{"formula": "TaNb2Mo3(101)", "sg": "No. 123", "case": "slab thickness = 9.1 Å", "xc": "DFT (r2SCAN)", "DOS within ~0.2 eV of E_F [states/eV per atom]": 0.832}
{"formula": "WTaAs3(100)", "sg": "No. 12", "case": "slab thickness = 11.0 Å", "xc": "DFT (r2SCAN)", "DOS within ~0.2 eV of E_F [states/eV per atom]": 0.529}
{"formula": "V2PdAgS4(11-20)", "sg": "No. 164", "case": "slab thickness = 6.2 Å", "xc": "r2SCAN+rVV10", "DOS within ~0.2 eV of E_F [states/eV per atom]": 0.392}
{"formula": "monoclinic V6C5(110)", "sg": "No. 12", "case": "slab thickness = 8.4 Å", "xc": "hybrid DFT (HSE06)", "DOS within ~0.2 eV of E_F [states/eV per atom]": 0.391}
{"formula": "Nb3Au2", "case": "(110) film, about 10 Å thick, with V for the outermost Nb", "xc": "DFT (PBEsol)", "DOS within ~0.2 eV of E_F [states/eV per atom]": 0.787}
{"formula": "CrFe5Al4(110)", "sg": "No. 123", "case": "slab thickness = 8.0 Å", "xc": "DFT (PBEsol)", "remark": "doubtful", "DOS within ~0.2 eV of E_F [states/eV per atom]": 0.931, "spin polarization around the Fermi energy [%]": -48.36, "maximum spin magnetic moment on a single atom [μ_B]": 2.023}
{"formula": "CaScSe2", "case": "film with its surfaces parallel to the (100) planes, around 8 Å thick, {110} surface in the parent cubic setting", "xc": "DFT (PBEsol)", "DOS within ~0.2 eV of E_F [states/eV per atom]": 0.423}
{"formula": "MgZrSb", "case": "film with its surfaces parallel to the (100) planes, thickness: approx. 11 Å, indexing: ordered cell", "xc": "DFT (PBEsol)", "DOS within ~0.2 eV of E_F [states/eV per atom]": 0.507}
{"formula": "HfNbIn(110)", "sg": "No. 107", "case": "slab thickness = 12.5 Å", "xc": "hybrid DFT (HSE06)", "DOS within ~0.2 eV of E_F [states/eV per atom]": 0.961}
{"formula": "PdNiZnIn", "sg": "F-43m", "case": "(110) surface, 4.3 Å film", "xc": "vdW-DF-cx", "DOS within ~0.2 eV of E_F [states/eV per atom]": 0.524}
{"formula": "CuSn4", "sg": "P4/nbm", "case": "(100) surface, 12.6 Å film", "xc": "DFT-LDA", "remark": "doubtful: this method may have relaxed the cell to another structure than the given one", "DOS within ~0.2 eV of E_F [states/eV per atom]": 0.429}
{"formula": "Ag3Cu4", "sg": "Cm", "case": "(010) surface, 5.5 Å film", "xc": "hybrid DFT (HSE06)", "DOS within ~0.2 eV of E_F [states/eV per atom]": 0.321}
{"formula": "ScHf2Si2(100)", "sg": "No. 127", "case": "slab thickness = 7.0 Å", "xc": "r2SCAN+SOC", "DOS within ~0.2 eV of E_F [states/eV per atom]": 0.928}
{"formula": "Au5Ag", "sg": "P-62m", "case": "(10-10) surface, 4.3 Å film", "xc": "r2SCAN+SOC", "DOS within ~0.2 eV of E_F [states/eV per atom]": 0.247}
{"formula": "ScAuAg", "case": "film with its surfaces parallel to the (100) planes, ca. 9 Å thick, outermost silver exchanged for copper", "xc": "DFT (PBEsol)", "DOS within ~0.2 eV of E_F [states/eV per atom]": 0.581}
{"formula": "Nb2RhS6", "sg": "No. 12", "case": "free-standing 2D crystal, 1L nanosheet", "xc": "rMS-RPBEl", "DOS within ~0.2 eV of E_F [states/eV per atom]": 0.246}
{"formula": "ScZr5Ru4", "sg": "P4/mmm", "case": "(101) surface, 12.7 Å film", "xc": "r2SCAN+rVV10", "DOS within ~0.2 eV of E_F [states/eV per atom]": 0.796}
{"formula": "NbCo(001)", "sg": "No. 62", "case": "slab thickness = 7.5 Å", "xc": "HISS", "DOS within ~0.2 eV of E_F [states/eV per atom]": 0.628}
{"formula": "D019 Fe3Ge", "sg": "P63/mmc", "case": "(10-10) surface, 4.4 Å film", "xc": "hybrid DFT (HSE06)", "DOS within ~0.2 eV of E_F [states/eV per atom]": 0.362, "spin polarization around the Fermi energy [%]": -39.97, "maximum spin magnetic moment on a single atom [μ_B]": 2.966}
{"formula": "La3IrNi2Zn3", "sg": "No. 189", "xc": "vdW-DF3-opt2", "DOS within ~0.2 eV of E_F [states/eV per atom]": 0.635}
{"formula": "CuIn2Sb2(001)", "sg": "No. 14", "case": "slab thickness = 8.4 Å", "xc": "DFT (r2SCAN)", "remark": "doubtful", "DOS within ~0.2 eV of E_F [states/eV per atom]": 0.214}
{"formula": "Ti2Rh6B", "sg": "Fm-3m", "case": "(111) surface, 13.5 Å film", "xc": "HISS", "DOS within ~0.2 eV of E_F [states/eV per atom]": 0.572}
{"formula": "La2Pd2Te", "sg": "No. 127", "xc": "DFT (r2SCAN)", "DOS within ~0.2 eV of E_F [states/eV per atom]": 0.316}
{"formula": "TiMnFeCo", "sg": "F-43m", "case": "(110) surface, 4.0 Å film", "xc": "DFT (r2SCAN)", "remark": "doubtful", "DOS within ~0.2 eV of E_F [states/eV per atom]": 0.702, "spin polarization around the Fermi energy [%]": -39.71, "maximum spin magnetic moment on a single atom [μ_B]": 3.740}